{"compound": "CdZn4S4Se", "space_group": "Imm2, no. 44", "method": "PBEsol", "calculated widest gap near the Fermi level [eV]": 1.230, "calculated gap between filled and empty levels [eV]": 1.230}